Hf₂Sb₃Ti (R3̄m)
functional: r2SCAN+rVV10
calculated bandgap: 0.00 eV

Be₃Pd₂Y (Amm2)
functional: r2SCAN meta-GGA
calculated bandgap: 0.00 eV

ClMg₂NaSe₂ (Pmc2₁), spin-restricted
functional: r2SCAN meta-GGA
average volume per atom: 27.2 Å³/atom

Rh5CdZnIn37 (P1)
functional: r2SCAN meta-GGA
flat-surface absorptance averaged over the solar spectrum: 25 %
quasi-static Q_LSPR (−ε1/ε2) at 633 nm: 0.75
reflectance R at λ = 633 nm: 74 %
daylight transmittance at a film thickness of 10 nm: 15 %
reflectance difference between polarizations at 633 nm: 4 points
plasma frequency anisotropy ωp,mid/ωp,max along the principal axes: 0.96

Cd₂KNaP₂ (Pmma)
functional: rev-vdW-DF2
average volume per atom: 25.3 Å³/atom

Ga₃ScZn₂ (P3̄m1)
functional: r2SCAN meta-GGA
crystallographic density Dx: 6.56 g/cc
signed distance to the hull of all other phases (positive above): 48 meV atom⁻¹
energy of cohesion: 2.88 eV atom⁻¹
DOS(EF): 0.26 per eV per atom

Ir₂LiRuZn₂ (Amm2), spin-restricted
functional: r2SCAN meta-GGA
average volume per atom: 13.5 Å³/atom

AsBaK (F4̄3m)
functional: HSE06 hybrid DFT
calculated minimum direct energy gap: 1.95 eV

BCMo₂ (Cmcm)
functional: time-dependent LDA
main EELS peak energy (TDDFT): 26.6 eV

CaCdPb₂ (P4/mmm)
functional: r2SCAN meta-GGA
formation enthalpy: -0.36 eV atom⁻¹

MgGa2Te4 (I-4)
functional: r2SCAN+rVV10
low-frequency dielectric constant: 10.3

KICl (I4/mmm)
functional: HSE06 hybrid DFT
calculated minimum direct energy gap: 2.71 eV

BaP₂Sn₂ (R3̄m)
functional: r2SCAN with spin-orbit coupling
signed inversion gap at the r2SCAN level (positive if normal, negative if inverted): 0.08 eV

Ba₂O₄Ti (P2₁/c), temperature: 300
functional: Boltzmann equation in PET-MAD, on a structure that the potential relaxed and DFT didn't
directionally averaged lattice contribution to the thermal conductivity at 300 K (MLFF + BTE): 1.19 W/m·K
κL along the highest-κL direction (BTE, MLIP, 300 K): 1.41 W/m·K
lowest principal lattice thermal conductivity (LTC) at 300 K from a phonon BTE calculation with a machine learning potential (MLP): 1.06 W/m·K
highest-to-lowest directional ratio of lattice thermal conductivity κl at 300 K obtained by solving the BTE with a machine learning potential (MLP): 1.33
MLIP-BTE average κ_lat at 300 K with no isotope scattering: 1.19 W/m·K
mean relative phonon linewidth at 300 K (BTE, machine-learning potential): 4.8 %

Ag₂CdK₂ (R3̄m)
functional: r2SCAN meta-GGA
net spin moment: 0.00 μB per atom

type-d CuF₃K
functional: r2SCAN meta-GGA
maximum local moment m_max: 0.73 μ_B
magnetisation μ0M: 0.00 T
energy advantage of parallel spin alignment over the best alternative arrangement: -52 meV per magnetic atom
expt.: ordered moment = 0.46 μB (tetragonal polytype, P4/mbm, for Cu)

BaMgNa₂P (P4/nmm)
functional: r2SCAN+rVV10
average volume per atom: 32.6 Å³/atom

CuSe₂Tl (I4̄2d)
functional: r2SCAN+rVV10
calculated bandgap: 0.00 eV

LiCuS4 (P2/m)
functional: r2SCAN, for the best-conducting or the mean polarisation
lowest plasmon energy (best-conducting or mean polarization): 2.47 eV

CuCl (Fm-3m)
functional: a relaxation time of 10 fs in r2SCAN with spin-orbit coupling
maximum n-type power factor at 600 K (τ = 10 fs): 21.0 μW/(cm K²)
power factor S²σ at optimal hole doping at 600 K for a relaxation time of 10 fs: 152.8 μW/(cm K²)

Ca₇Ga₄Zn₄ (Immm)
functional: r2SCAN+rVV10
signed spin polarisation of the current (majority +, minority −): 0.0 %
root mean square Fermi velocity: 4.91 10⁵ m/s
smallest principal value of the plasma frequency tensor: 1.04 eV
ρ0λ: 18.5 10⁻¹⁶ Ω m²
resistivity–mean free path product along the most favorable axis: 10.8 10⁻¹⁶ Ω m²
resistivity–mean free path product along the least favorable axis: 156.3 10⁻¹⁶ Ω m²

As₃Sn₂Zn (Imm2)
functional: r2SCAN+rVV10
net spin moment: 0.00 μB per atom

PbS₄Sr₃ (Pm3̄m)
functional: a calculation of effective masses (r2SCAN on HSE06's structure, without spin-orbit coupling)
mean hole effective mass mh*: 0.20 mₑ
electron density-of-states effective mass: 0.794 mₑ
smallest principal value of the conduction-band effective mass tensor: 0.241 mₑ
maximum directional electron effective mass: 0.241 mₑ
splitting between the lowest and next conduction bands at the conduction band minimum: 0.00 eV
m*_DOS,h: 0.186 mₑ

NTlZr₃ (Pm3̄m)
functional: r2SCAN meta-GGA
formation enthalpy: -0.85 eV atom⁻¹